With DFT-r2SCAN, we obtain for a Sc3GaO6(21-31) slab (R-3, no. 148) a surface energy per unit area of 1.40 J/m².
Calculations on a MnTaTe(211) slab (F-43m, no. 216) (spin-unpolarized) with r2SCAN+rVV10 (remark: may be polar) yield a surface energy per unit area of 2.21 J/m².
Calculations on the (22-1) surface of Ag2GeTe3 (Cc) with r2SCAN+rVV10 yield a surface energy per unit area of 0.40 J/m².
Calculations on a Cu2HfTe3(11-1) slab (Cc, no. 9) with DFT-r2SCAN yield a surface energy per unit area of 0.13 J/m².
Calculations on the (21-1) surface of PbSn2O6 (P21/c) with DFT-r2SCAN yield a surface energy per unit area of 1.30 J/m².
With r2SCAN+rVV10, we obtain for a SOF2(021) slab (P2_1/c, no. 14) a surface energy per unit area of 0.16 J/m².
Calculations on a CsRbTlAsTe3(110) slab (P2_13, no. 198) with r2SCAN+rVV10 yield a surface energy per unit area of 0.28 J/m².
Calculations on the (100) surface of ThCoSb (F-43m) (no spin) with DFT-r2SCAN yield a surface energy per unit area of 1.15 J/m².
Calculations on a KIn2O3(001) slab (I4/mmm, no. 139) with DFT-r2SCAN yield a surface energy per unit area of 0.30 J/m².
Calculations on the (103) surface of Nd2NiRh3Ge4 (P-4m2) (no spin) with DFT-r2SCAN yield a surface energy per unit area of 1.25 J/m².
Calculations on a CsTlBa2V2O8(101) slab (P2_1, no. 4) with DFT-r2SCAN yield a surface energy per unit area of 0.34 J/m².
Calculations on an AgGeSbO5(100) slab (Pna2_1, no. 33) with DFT-r2SCAN yield a surface energy per unit area of 0.99 J/m².